DFT results

the RPA on formation and cohesion (on r2SCAN's orbitals) run on L12 TiRh3 finished: cohesive energy in the random-phase approximation = 6.01 eV/atom
the RPA on formation and cohesion (on r2SCAN's orbitals) run on In3Te4 (space group R-3m) finished: cohesive energy in the random-phase approximation = 2.69 eV/atom
the RPA on formation and cohesion (on r2SCAN's orbitals) run on HfZrO4 (space group P2_1/c) finished: cohesive energy in the random-phase approximation = 7.36 eV/atom
the RPA on formation and cohesion (on r2SCAN's orbitals) run on ε-Ti2N (space group P42/mnm) finished: cohesive energy in the random-phase approximation = 5.97 eV/atom
the RPA on formation and cohesion (on r2SCAN's orbitals) run on TiAs (space group P6_3/mmc) finished: cohesive energy in the random-phase approximation = 4.67 eV/atom
the RPA on formation and cohesion (on r2SCAN's orbitals) run on rock-salt TiN (space group Fm-3m) finished: cohesive energy in the random-phase approximation = 6.45 eV/atom; vs expt.: cohesive energy = 6.62 eV per atom (NaCl type)
the RPA on formation and cohesion (on r2SCAN's orbitals) run on SnAsTe3 (space group R3m) finished: cohesive energy in the random-phase approximation = 2.63 eV/atom
the RPA on formation and cohesion (on r2SCAN's orbitals) run on Ti4TaN4 (space group I4/m) finished: cohesive energy in the random-phase approximation = 6.61 eV/atom
the RPA on formation and cohesion (on r2SCAN's orbitals) run on TiCoNi2 (space group Amm2) finished: cohesive energy in the random-phase approximation = 4.65 eV/atom
the RPA on formation and cohesion (on r2SCAN's orbitals) run on γ-TiAl (space group P4/mmm) finished: cohesive energy in the random-phase approximation = 4.32 eV/atom; vs expt.: TiAl (L1_0, P4/mmm): cohesive energy = 4.51 eV per atom
the RPA on formation and cohesion (on r2SCAN's orbitals) run on InSnSb (space group P3m1) finished: cohesive energy in the random-phase approximation = 2.85 eV/atom
the RPA on formation and cohesion (on r2SCAN's orbitals) run on NiRhSn4 (space group P4/mmm) finished: cohesive energy in the random-phase approximation = 4.20 eV/atom
the RPA on formation and cohesion (on r2SCAN's orbitals) run on Zr4N (space group Cmce) finished: cohesive energy in the random-phase approximation = 6.48 eV/atom
the RPA on formation and cohesion (on r2SCAN's orbitals) run on η-AuSn4 (space group Ccce) finished: cohesive energy in the random-phase approximation = 3.35 eV/atom
the RPA on formation and cohesion (on r2SCAN's orbitals) run on TaCo2Al5 (space group I4/mmm) finished: cohesive energy in the random-phase approximation = 4.50 eV/atom
the RPA on formation and cohesion (on r2SCAN's orbitals) run on B33 ZrNi (space group Cmcm) finished: cohesive energy in the random-phase approximation = 5.54 eV/atom; vs expt.: cohesive energy = 5.88 eV per atom (B33 (CrB type))
the RPA on formation and cohesion (on r2SCAN's orbitals) run on MgZr2N3 (space group Pnma) finished: cohesive energy in the random-phase approximation = 6.24 eV/atom
the RPA on formation and cohesion (on r2SCAN's orbitals) run on Fe2Co3 (space group I4/mmm) finished: cohesive energy in the random-phase approximation = 4.31 eV/atom
the RPA on formation and cohesion (on r2SCAN's orbitals) run on CaMn2F6 (space group P4_2/mnm) finished: cohesive energy in the random-phase approximation = 4.51 eV/atom
the RPA on formation and cohesion (on r2SCAN's orbitals) run on YZr5N4 (space group C2/m) finished: cohesive energy in the random-phase approximation = 6.77 eV/atom
the RPA on formation and cohesion (on r2SCAN's orbitals) run on Fe2Co5 (space group C2/m) finished: cohesive energy in the random-phase approximation = 4.26 eV/atom
the RPA on formation and cohesion (on r2SCAN's orbitals) run on Zr3GeN2 (space group P6_3/mmc) finished: cohesive energy in the random-phase approximation = 6.64 eV/atom